Task: estimate the r2SCAN result for a N–Al defect pair (N<sub>O</sub>–Al<sub>Zr</sub>) in monoclinic zirconia in P2<sub>1</sub>/c (charge +3, at a 3-fold site of O, C1 symmetry, atom: the defect's N, with 2 O, 1 Al and 1 Zr as neighbours).
Answer: single-atom (Einstein) wavenumber (stiffest axis, with all other atoms held) 997 cm-1, single-atom (Einstein) wavenumber (middle axis, with all other atoms held) 795 cm-1 and single-atom (Einstein) wavenumber (softest axis, with all other atoms held) 403 cm-1

Task: estimate the harmonic transition-state theory on optB88-vdW//rev-vdW-DF2 result for CH<sub>3</sub>O* → HCHO* + H* on Al/Cu-terminated η2-CuAl(001) (axes b < c < a) (remark: the same calculation in rev-vdW-DF2 missed its lab check on barriers).
Answer: log10 of the forward rate constant in s⁻¹ (200 °C) -1.3, log10 of the forward rate constant in s⁻¹ (300 °C) 1.1, log10 of the forward rate constant in s⁻¹ (400 °C) 2.8 and log10 of the backward rate constant in s⁻¹ (300 °C, per site at unit coverages) 2.6

Task: estimate the PBEsol on rescaled r²SCAN geometries result for cleavage along the (111) plane of cadmium sulfide (CdS) in F-43m (with a stepped cut in a cell of 8.31 × 8.31 Å at 60°) (remark: not checked against measurements; may depend on the slab's thickness).
Answer: relaxed work of separation (both faces together, for the lowest structure found in r2SCAN) 1.145 J/m²

Task: estimate the r2SCAN result for an O atom (bonded to 4 Zn; 3.18 Å from the defect) at an O vacancy holding two H (charge +2; as one H on metal and a hydroxyl; the missing O was bonded to 2 In and 2 Zn; nearest metals Zn at 1.9 Å, Zn at 1.9 Å, In at 2.6 Å, In at 2.9 Å and Zn at 3.3 Å) in amorphous In-Zn oxide (In:Zn = 1:5) (remark: not checked against measurements; a learned potential made the glass; without the cell's charged background, about 0.2 eV higher per unit of positive charge; with the core hole its sign may differ).
Answer: initial-state O 1s binding-energy shift (relative to its element's mean in the defect-free film) -0.03 eV and initial-state O 1s binding-energy shift (relative to the same atom without the defect) -0.02 eV